decomposition of adsorbed IrCl(CO)3 to adsorbed IrCl(CO)2 and adsorbed CO on Ir(111) with 7.8 preadsorbed Si atoms per nm², 1.03 nm² cell by RPBE//rev-vdW-DF2 (remark: a bond is so stretched that an adsorbate may be little more than its pieces; it may split as it lands; the barrier may be far too high, as the path may not begin at the reactant's lowest pose; only an estimate, as no saddle converged) → intrinsic activation energy of the surface step, from the adsorbed reactant 0.61 eV